Simulation summary

Task: estimate the DFT-HSE06 result for Ti$_{5}$Ru (Cmmm) (+3% uniaxial strain along [100]).
Answer: lowest optical phonon frequency at Γ (imaginary shown as negative) 89.89 cm^-1

Q: What does HSEsol give for ScZr4Cd (Cmmm) (remark: doubtful: it relaxed to a cell whose proportions differ from the given one's by over 8%)?
A: The lowest optical phonon frequency at Γ (imaginary shown as negative) is 83.33 cm^-1.

Q: What does DFT-PBEsol give for Cs$_{2}$CuCl (Cmcm)?
A: The lowest optical phonon frequency at Γ (imaginary shown as negative) is 14.57 cm^-1.

Q: What does PET-OMAD-S (machine-learned potential) give for Pb$_{3}$HgSTe$_{3}$ (R3m)?
A: The lowest optical phonon frequency at Γ (imaginary shown as negative) is 35.60 cm^-1.

Q: What does DFT-PBEsol give for Nb$_{2}$Mo$_{4}$IrPt (Pmmm)?
A: The lowest optical phonon frequency at Γ (imaginary shown as negative) is 63.94 cm^-1.

Task: estimate the vdW-DF3-opt1 result for Ag2TeI6 (P-31m).
Answer: lowest optical phonon frequency at Γ (imaginary shown as negative) 13.70 cm^-1

Q: What does HISS give for Rb$_{2}$GaF$_{5}$ (P4/mmm)?
A: The lowest optical phonon frequency at Γ (imaginary shown as negative) is 59.31 cm^-1.

Task: estimate the DFT (LDA) result for Ag$_{2}$ScGe (P4/mmm).
Answer: lowest optical phonon frequency at Γ (imaginary shown as negative) 69.44 cm^-1

Q: What does PET-OMat-S (machine-learned potential) give for TaRhPt (P6$_{3}$/mmc)?
A: The lowest optical phonon frequency at Γ (imaginary shown as negative) is 51.21 cm^-1.

Task: estimate the PET-OMAD-S (machine-learned potential) result for CdHgZn2Se4 (P3m1) (+6.75% shear strain between [11-20] and [1-100]).
Answer: lowest optical phonon frequency at Γ (imaginary shown as negative) 20.19 cm^-1

Q: What does PET-MAD-S 1.6 (machine-learned potential) give for La$_{6}$InPb$_{3}$ (Pmm2)?
A: The lowest optical phonon frequency at Γ (imaginary shown as negative) is 28.60 cm^-1.

Q: What does DFT-HSE06 give for Pb4SnS4Se (R3m)?
A: The lowest optical phonon frequency at Γ (imaginary shown as negative) is -26.36 cm^-1.